First-principles data

Formula, Functional, Remark, Electron barrier [eV], Hole barrier [eV]
TaN/BP(110) interface, r²SCAN with HSE06 band edges, this method failed a lab check: a barrier's change between two contacts on one III–V crystal; this method failed a lab check: a barrier's change between two nitrides or other such compounds on Si or Ge, 1.58, 0.368
orthorhombic LaYO3(100) contacted by cubic La(110), r²SCAN+rVV10 with HSE06 band edges, this method failed a lab check: a barrier's change between two metals on one substrate, 1.76, 4.60
cubic NaF(100) contacted by body-centered cubic Nb(100), r²SCAN+rVV10 with HSE06 band edges, this method failed a lab check: a barrier's change between two metals on one substrate, 0.954, 7.88
anti-K2NiF4-type Ca4Bi2O(001) contacted by face-centered cubic Au(100), r²SCAN+rVV10 with HSE06 band edges, this method failed a lab check: a barrier's change between two metals on one substrate, 0.672, 0.251